According to DFT-r2SCAN, an O atom (bonded to 1 Ga and 2 Zn; to 1 Ga and 3 Zn without the defect; 1.94 Å from the defect) at interstitial H (charge +1; as a hydroxyl; nearest metals Ga at 2.4 Å, Zn at 2.6 Å, Zn at 2.6 Å, Ga at 2.8 Å and Zn at 3.1 Å) in amorphous phase of In-Ga-Zn-O with 1:3:6 cation stoichiometry (remark: not checked against measurements; a learned potential made the glass; without the cell's charged background, about 0.2 eV higher per unit of positive charge; with the core hole its sign may differ) has an initial-state O 1s core-level binding energy shift relative to the O average in the defect-free film of 0.39 eV and an initial-state O 1s core-level shift (CLS) from the same atom's binding energy in the pristine structure of 0.04 eV. According to ωB97M-V/SMD//B3LYP-D4, H$_3$O⁺-mediated Si–O bond hydrolysis in Si(OSiH$_3$)(OH)$_2$–OSiH$_3$ (SiO$_2$ cluster model) in aqueous solution (1 explicit waters beyond the reactants, c(etchant) = 1 mol/L, associative) (remark: this method missed its lab check; with so few waters the barrier may be far off) has a ΔE‡_elec(gas) contribution to ΔG‡ (25 °C) of -76.3 kJ mol⁻¹, an implicit solvation term in ΔG‡ (25 °C) of 95.2 kJ mol⁻¹, a zero-point component ΔE$_{ZPE}$ of the Gibbs activation energy at 25 °C of 11.0 kJ mol⁻¹, a thermal correction to ΔH‡ at 25 °C (ZPE not included) of -1.5 kJ mol⁻¹ and an entropic barrier −TΔS‡ at 25 °C of 50.5 kJ mol⁻¹. At the HSE06 (relaxed in HSE06) level, one Cl atom replacing one O atom in amorphous In-Ga oxide (In:Ga atomic ratio 1:5) (average over sites) (remark: a learned potential made the glass; not checked against measurements) shows a ΔE for filling V_O with ½Cl$_2$ (q = 0 → +1, E$_F$ = E$_{CBM}$, negative if favorable) of -1.50 eV. At the RPBE//r2SCAN+rVV10 level, the reaction O-Zr(C5H5)(NMe2)2* + H2 → O-ZrH(C5H5)(NMe2)* + HNMe2 (co-reactant's ligand exchange; following O-H* + ZrCp(NMe2)3 → O-Zr(C5H5)(NMe2)2* + HNMe2; the grafted Zr is bonded to one O of the surface) on (101) face of α-cristobalite (SiO$_2$) bearing 4.9 single silanols (≡Si–OH) per square nanometre (slab area 1.63 nm² per cell) (remark: r2SCAN+rVV10 missed its lab check on barriers; includes a rearrangement after desorption) shows an overall energy barrier including desorption (largest rise from any state to a subsequent one) of 1.36 eV.